palladium monosilicide (Pnma, #62), vacancies created by randomly removing Si atoms, c = 6.2/100 per lattice site, or 12% relative to Si sites only by PBEsol (remark: a cell changed shape, which a film might not allow) -> typical Si–Si nearest-neighbor distance 2.67 Å, typical nearest-neighbor distance from Si to Pd 2.41 Å, typical Pd–Pd nearest-neighbor distance 2.85 Å
PtSi (Pnma), randomly placed Pt atoms on Si sites, 3.0 per 100 lattice sites, or 6% of the Si sites by PBEsol (remark: the perfect host distorts too) -> typical Si–Si nearest-neighbor distance 2.82 Å, typical nearest-neighbor distance from Si to Pt 2.41 Å, typical Pt–Pt nearest-neighbor distance 2.81 Å
dinickel silicide (Pnma, #62), vacancies created by randomly removing Ni atoms, c = 6.2/100 per lattice site, or 9% relative to Ni sites only by PBEsol -> typical Si–Si nearest-neighbor distance 3.04 Å, typical nearest-neighbor distance from Si to Ni 2.27 Å, typical Ni–Ni nearest-neighbor distance 2.50 Å
dimolybdenum nitride (I41/amd, #141), randomly distributed Si_Mo substitutional defects, c = 6.2/100 per lattice site, or 9% relative to Mo sites only by PBEsol (remark: the perfect host distorts too; even the perfect host changes shape in PBEsol, so it may not keep this structure; a cell changed shape, which a film might not allow) -> typical Si–Si nearest-neighbor distance 3.19 Å, typical nearest-neighbor distance from Si to N 1.89 Å, typical nearest-neighbor distance from Si to Mo 2.52 Å, typical N–N nearest-neighbor distance 2.74 Å, typical nearest-neighbor distance from N to Mo 2.08 Å, typical Mo–Mo nearest-neighbor distance 2.72 Å
titanium monocarbide (Fm-3m, #225), randomly distributed Si_Ti substitutional defects, c = 2.9/100 per lattice site, or 6% relative to Ti sites only by PBEsol -> typical Si–Si nearest-neighbor distance 4.55 Å, typical nearest-neighbor distance from Si to Ti 3.02 Å, typical nearest-neighbor distance from Si to C 2.08 Å, typical Ti–Ti nearest-neighbor distance 3.02 Å, typical nearest-neighbor distance from Ti to C 2.14 Å, typical C–C nearest-neighbor distance 3.02 Å
diplatinum silicide (I4/mmm, #139), vacancies created by randomly removing Pt atoms, c = 6.1/100 per lattice site, or 9% relative to Pt sites only by PBEsol (remark: even the perfect host changes shape in PBEsol, so it may not keep this structure) -> typical Si–Si nearest-neighbor distance 3.81 Å, typical nearest-neighbor distance from Si to Pt 2.40 Å, typical Pt–Pt nearest-neighbor distance 2.79 Å
Rh2Si (rhodium silicide) (Pnma, #62), randomly distributed Si_Rh substitutional defects, c = 6.2/100 per lattice site, or 9% relative to Rh sites only by PBEsol (remark: the perfect host distorts too) -> typical Si–Si nearest-neighbor distance 2.70 Å, typical nearest-neighbor distance from Si to Rh 2.37 Å, typical Rh–Rh nearest-neighbor distance 2.74 Å
tantalum monocarbide (Fm-3m, #225), randomly distributed Si_Ta substitutional defects, c = 12.0/100 per lattice site, or 24% relative to Ta sites only by PBEsol -> typical Si–Si nearest-neighbor distance 2.97 Å, typical nearest-neighbor distance from Si to Ta 3.05 Å, typical nearest-neighbor distance from Si to C 2.02 Å, typical Ta–Ta nearest-neighbor distance 3.05 Å, typical nearest-neighbor distance from Ta to C 2.17 Å, typical C–C nearest-neighbor distance 2.90 Å